Simulation summary

C4H2ON3ClF6 (P-1) was studied in r²SCAN+D4, where its theoretical density equals 2.06 g/cc and its E_compound − E_competing phases equals 301 meV atom⁻¹.
AuPd (R-3m) was studied in r²SCAN, where its theoretical density equals 15.56 g/cc, its E_compound − E_competing phases equals 37 meV atom⁻¹, its E_coh per atom equals 3.84 eV atom⁻¹ and its DOS at E_F equals 0.57 per eV per atom.
Co2Ge (Pnma) was studied in r²SCAN, where its theoretical density equals 9.30 g/cc, its E_compound − E_competing phases equals 81 meV atom⁻¹, its E_coh per atom equals 4.43 eV atom⁻¹ and its DOS at E_F equals 0.58 per eV per atom. In experiments on Co2Ge (hexagonal, P63/mmc), the density is 8.91 g/cm³ (theoretical).
Within r²SCAN, MgTeO4 (P2_1/c) is found to have a theoretical density of 5.36 g/cc, an E_compound − E_competing phases of -53 meV atom⁻¹ and an E_coh per atom of 4.33 eV atom⁻¹.
Within r²SCAN, uranyl fluoride (R-3m) is found to have a theoretical density of 6.15 g/cc, an E_compound − E_competing phases of -101 meV atom⁻¹ and an E_coh per atom of 6.05 eV atom⁻¹. As measured, it has a density of 6.37 g/cm³ (computed from X-ray data).
Within r²SCAN, paraelectric hexagonal yttrium manganite is found to have a theoretical density of 5.13 g/cc and an E_coh per atom of 6.19 eV atom⁻¹. When YMnO3 (hexagonal, P63cm) is measured, the density is 5.14 g/cm³ (single crystal).
IrSc2O6 (P321) was studied in r²SCAN, where its theoretical density equals 5.97 g/cc, its E_compound − E_competing phases equals 25 meV atom⁻¹ and its E_coh per atom equals 6.02 eV atom⁻¹.
NaLaC2O6 (Pmc2_1) was studied in r²SCAN+rVV10, where its theoretical density equals 3.97 g/cc, its E_compound − E_competing phases equals -51 meV atom⁻¹ and its E_coh per atom equals 6.14 eV atom⁻¹.